Within PET-OMat-S (machine-learned potential), rhombohedral Na2MgSnCl6 (space group R3, No. 146) is found to have an elastic stiffness constant C44 of 12.98 GPa, a Poisson's ratio (Hill) of 0.327, an isotropic aggregate V_P of 4.047 km s⁻¹, a S-wave velocity of the polycrystalline material of 2.052 km s⁻¹ and a θ_D from the mean sound velocity of 230.9 K.
tetragonal Ag2CoSiTe4 (space group I-4, No. 82) was studied in PET-OMat-S (machine-learned potential) (remark: not the ground state), where its elastic stiffness constant C44 equals 17.92 GPa, its Poisson's ratio (Hill) equals 0.367, its isotropic aggregate V_P equals 3.299 km s⁻¹, its S-wave velocity of the polycrystalline material equals 1.514 km s⁻¹ and its θ_D from the mean sound velocity equals 164.1 K.
trigonal Cd3Zn5S4Se4 (space group P3m1, No. 156) was studied in PET-OMAD-S (machine-learned potential), where its elastic stiffness constant C44 equals 19.46 GPa, its Poisson's ratio (Hill) equals 0.333, its isotropic aggregate V_P equals 4.293 km s⁻¹, its S-wave velocity of the polycrystalline material equals 2.148 km s⁻¹ and its θ_D from the mean sound velocity equals 253.0 K.
RuCo8 (space group I4/mmm) was studied in MACE-MPA-0 (machine-learned potential), where its elastic stiffness constant C44 equals 141.6 GPa, its Poisson's ratio (Hill) equals 0.276, its isotropic aggregate V_P equals 6.061 km s⁻¹, its S-wave velocity of the polycrystalline material equals 3.374 km s⁻¹ and its θ_D from the mean sound velocity equals 498.4 K.
tetragonal TaTiSi (space group P4/nmm, No. 129) was studied in MACE-MPA-0 (machine-learned potential) (remark: doubtful: the cell is unstable against strain in DFT), where its elastic stiffness constant C44 equals 85.90 GPa and its Poisson's ratio (Hill) equals 0.377.
rhombohedral K5AgAs2 (space group R-3m, No. 166) (in the unit cell of Rb5AgAs2) was studied in PET-OMat-S+D3(BJ) (machine-learned potential), where its elastic stiffness constant C44 equals 3.68 GPa, its Poisson's ratio (Hill) equals 0.272, its isotropic aggregate V_P equals 2.686 km s⁻¹, its S-wave velocity of the polycrystalline material equals 1.503 km s⁻¹ and its θ_D from the mean sound velocity equals 151.6 K.
Within PET-OMAD-S (machine-learned potential), tetragonal BeMg4Se5 (space group I-4, No. 82) is found to have an elastic stiffness constant C44 of 24.76 GPa, a Poisson's ratio (Hill) of 0.338, an isotropic aggregate V_P of 4.643 km s⁻¹, a S-wave velocity of the polycrystalline material of 2.298 km s⁻¹ and a θ_D from the mean sound velocity of 266.3 K.
Within MACE-MPA-0 (machine-learned potential), CsZn4P3 (space group R-3m) is found to have an elastic stiffness constant C44 of 19.53 GPa, a Poisson's ratio (Hill) of 0.265, an isotropic aggregate V_P of 3.899 km s⁻¹, a S-wave velocity of the polycrystalline material of 2.204 km s⁻¹ and a θ_D from the mean sound velocity of 259.7 K.
Within MACE-MPA-0 (machine-learned potential), tetragonal La2AsBi (space group P4/mmm, No. 123) (in the unit cell of Y2AsBi) is found to have an elastic stiffness constant C44 of 19.90 GPa, a Poisson's ratio (Hill) of 0.310, an isotropic aggregate V_P of 4.375 km s⁻¹, a S-wave velocity of the polycrystalline material of 2.296 km s⁻¹ and a θ_D from the mean sound velocity of 250.3 K.
Within PET-OMAD-S (machine-learned potential), rhombohedral Pt2Cu3Al2 (space group R3m, No. 160) is found to have an elastic stiffness constant C44 of 53.51 GPa, a Poisson's ratio (Hill) of 0.328, an isotropic aggregate V_P of 4.669 km s⁻¹, a S-wave velocity of the polycrystalline material of 2.365 km s⁻¹ and a θ_D from the mean sound velocity of 331.4 K.
Fe6Co2PtNi (space group P4mm) was studied in MACE-MPA-0 (machine-learned potential), where its elastic stiffness constant C44 equals 122.0 GPa, its Poisson's ratio (Hill) equals 0.332, its isotropic aggregate V_P equals 5.544 km s⁻¹, its S-wave velocity of the polycrystalline material equals 2.779 km s⁻¹ and its θ_D from the mean sound velocity equals 402.9 K.
trigonal HfMoSiC3 (space group P3m1, No. 156) was studied in PET-OMat-S (machine-learned potential), where its elastic stiffness constant C44 equals 49.50 GPa, its Poisson's ratio (Hill) equals 0.360, its isotropic aggregate V_P equals 5.936 km s⁻¹, its S-wave velocity of the polycrystalline material equals 2.778 km s⁻¹ and its θ_D from the mean sound velocity equals 394.8 K.
Within MACE-MPA-0 (machine-learned potential), tetragonal Ca2Mo2NO5 (space group P4/mmm, No. 123) is found to have an elastic stiffness constant C44 of 54.32 GPa, a Poisson's ratio (Hill) of 0.334, an isotropic aggregate V_P of 7.154 km s⁻¹, a S-wave velocity of the polycrystalline material of 3.571 km s⁻¹ and a θ_D from the mean sound velocity of 508.3 K.
PbGe3S2Te2 (space group R-3m) was studied in MACE-MPA-0 (machine-learned potential), where its elastic stiffness constant C44 equals 27.74 GPa, its Poisson's ratio (Hill) equals 0.340, its isotropic aggregate V_P equals 3.534 km s⁻¹, its S-wave velocity of the polycrystalline material equals 1.741 km s⁻¹ and its θ_D from the mean sound velocity equals 198.1 K.
Within PET-MAD-S 1.6 (machine-learned potential), Zr2WAl2 (space group P4/mbm) is found to have an elastic stiffness constant C44 of 104.3 GPa, a Poisson's ratio (Hill) of 0.264, an isotropic aggregate V_P of 5.401 km s⁻¹, a S-wave velocity of the polycrystalline material of 3.058 km s⁻¹ and a θ_D from the mean sound velocity of 383.1 K.
hexagonal Rb2NbVS4 (space group P-6m2, No. 187) was studied in SevenNet-0 (machine-learned potential), where its elastic stiffness constant C44 equals 29.75 GPa, its Poisson's ratio (Hill) equals 0.263, its isotropic aggregate V_P equals 4.939 km s⁻¹, its S-wave velocity of the polycrystalline material equals 2.802 km s⁻¹ and its θ_D from the mean sound velocity equals 335.2 K.
NdBiSbO4Br (space group I4/mmm) was studied in MACE-MPA-0 (machine-learned potential), where its elastic stiffness constant C44 equals 10.86 GPa and its Poisson's ratio (Hill) equals 0.336.
Within r²SCAN, K3SeF (space group Pm-3m) is found to have an elastic stiffness constant C44 of 12.34 GPa, a Poisson's ratio (Hill) of 0.242, an isotropic aggregate V_P of 4.223 km s⁻¹, a S-wave velocity of the polycrystalline material of 2.464 km s⁻¹ and a θ_D from the mean sound velocity of 273.0 K.
Sr2CuGe (space group R3m) was studied in MACE-MPA-0 (machine-learned potential), where its elastic stiffness constant C44 equals 6.31 GPa, its Poisson's ratio (Hill) equals 0.268, its isotropic aggregate V_P equals 3.233 km s⁻¹, its S-wave velocity of the polycrystalline material equals 1.820 km s⁻¹ and its θ_D from the mean sound velocity equals 187.7 K.
Within MACE-MPA-0 (machine-learned potential), tetragonal BaCaTa2O6 (space group P4/mmm, No. 123) is found to have an elastic stiffness constant C44 of 32.86 GPa, a Poisson's ratio (Hill) of 0.346, an isotropic aggregate V_P of 5.717 km s⁻¹, a S-wave velocity of the polycrystalline material of 2.774 km s⁻¹ and a θ_D from the mean sound velocity of 389.4 K.
tetragonal Mo2IrGe2 (space group P4/mbm, No. 127) was studied in MACE-MPA-0 (machine-learned potential), where its elastic stiffness constant C44 equals 95.98 GPa, its Poisson's ratio (Hill) equals 0.352, its isotropic aggregate V_P equals 5.161 km s⁻¹, its S-wave velocity of the polycrystalline material equals 2.467 km s⁻¹ and its θ_D from the mean sound velocity equals 333.3 K.
rhombohedral BeHg3STe3 (space group R3m, No. 160) was studied in SevenNet-0 (machine-learned potential), where its elastic stiffness constant C44 equals 8.52 GPa, its Poisson's ratio (Hill) equals 0.386, its isotropic aggregate V_P equals 2.787 km s⁻¹, its S-wave velocity of the polycrystalline material equals 1.200 km s⁻¹ and its θ_D from the mean sound velocity equals 129.5 K.
tetragonal MgB2SiN4 (space group I-42m, No. 121) was studied in SevenNet-0 (machine-learned potential), where its elastic stiffness constant C44 equals 183.9 GPa, its Poisson's ratio (Hill) equals 0.270, its isotropic aggregate V_P equals 12.00 km s⁻¹, its S-wave velocity of the polycrystalline material equals 6.741 km s⁻¹ and its θ_D from the mean sound velocity equals 1106 K.
RuPtP (space group F-43m) was studied in r²SCAN, where its elastic stiffness constant C44 equals 57.41 GPa, its Poisson's ratio (Hill) equals 0.328, its isotropic aggregate V_P equals 5.553 km s⁻¹, its S-wave velocity of the polycrystalline material equals 2.807 km s⁻¹ and its θ_D from the mean sound velocity equals 384.9 K.
rhombohedral B5P2As2Sb (space group R3m, No. 160) was studied in GFN1-xTB (tight binding), where its elastic stiffness constant C44 equals 103.8 GPa, its Poisson's ratio (Hill) equals 0.190, its Vickers hardness (empirical model) equals 17.80 GPa, its isotropic aggregate V_P equals 7.974 km s⁻¹, its S-wave velocity of the polycrystalline material equals 4.934 km s⁻¹ and its θ_D from the mean sound velocity equals 683.9 K.
Within r²SCAN, cubic IrAgZnGa (space group F-43m, No. 216) is found to have an elastic stiffness constant C44 of 76.04 GPa and a Poisson's ratio (Hill) of 0.405.
tetragonal Na2Cd2AsP (space group P-4m2, No. 115) was studied in PET-OMAD-S (machine-learned potential), where its elastic stiffness constant C44 equals 23.53 GPa, its Poisson's ratio (Hill) equals 0.258, its isotropic aggregate V_P equals 4.099 km s⁻¹, its S-wave velocity of the polycrystalline material equals 2.342 km s⁻¹ and its θ_D from the mean sound velocity equals 275.7 K.
Within PET-OMat-S (machine-learned potential), rhombohedral CaMgC2N4 (space group R-3m, No. 166) is found to have an elastic stiffness constant C44 of 5.95 GPa and a Poisson's ratio (Hill) of 0.378.
trigonal RaP2O6 (space group P-31m, No. 162) (in the unit cell of RaAs2O6) was studied in PET-MAD-S 1.6 (machine-learned potential), where its elastic stiffness constant C44 equals 44.58 GPa, its Poisson's ratio (Hill) equals 0.190, its isotropic aggregate V_P equals 5.465 km s⁻¹, its S-wave velocity of the polycrystalline material equals 3.382 km s⁻¹ and its θ_D from the mean sound velocity equals 460.6 K.
LaCdPO (space group R-3m) was studied in MACE-MPA-0 (machine-learned potential), where its elastic stiffness constant C44 equals 43.50 GPa, its Poisson's ratio (Hill) equals 0.312, its isotropic aggregate V_P equals 4.925 km s⁻¹, its S-wave velocity of the polycrystalline material equals 2.574 km s⁻¹ and its θ_D from the mean sound velocity equals 313.8 K.
Within PET-OMat-S (machine-learned potential), hexagonal SrPdAl (space group P-62m, No. 189) is found to have an elastic stiffness constant C44 of 33.20 GPa, a Poisson's ratio (Hill) of 0.351, an isotropic aggregate V_P of 3.914 km s⁻¹, a S-wave velocity of the polycrystalline material of 1.874 km s⁻¹ and a θ_D from the mean sound velocity of 221.4 K.
Within MACE-MPA-0 (machine-learned potential), tetragonal NiInGaTe4 (space group I-4, No. 82) is found to have an elastic stiffness constant C44 of 15.47 GPa, a Poisson's ratio (Hill) of 0.310, an isotropic aggregate V_P of 2.869 km s⁻¹, a S-wave velocity of the polycrystalline material of 1.504 km s⁻¹ and a θ_D from the mean sound velocity of 159.2 K.